Simulation summary

Mg2MnWO6 in R3
functional: r2SCAN+U
wavenumber of the softest optical phonon: 157 1/cm

In2Se4Zn in I-4, #82
functional: r2SCAN+rVV10
wavenumber of the softest optical phonon: 67 1/cm
highest zone-centre vibrational frequency including the LO shift: 239 1/cm

monoclinic Gd2MoO6
functional: r2SCAN meta-GGA
wavenumber of the softest optical phonon: 74 1/cm

Gd3InO6 in R-3
functional: r2SCAN+rVV10
wavenumber of the softest optical phonon: 77 1/cm

Fe2O13V4 in P21/c, #14
functional: r2SCAN+U
wavenumber of the softest optical phonon: 35 1/cm

Mg2MnTiO5 in Ima2
functional: r2SCAN+U
wavenumber of the softest optical phonon: -132 1/cm

O6VY3 in Ia-3, #206
functional: r2SCAN+U
wavenumber of the softest optical phonon: -196 1/cm

Ge5Pt3Y2 in Ibam, #72
functional: r2SCAN meta-GGA
wavenumber of the softest optical phonon: 19 1/cm
ω_max(Γ) without LO-TO splitting: 272 1/cm
in-phase vibration frequency of Y and its periodic replicas: 115.8 1/cm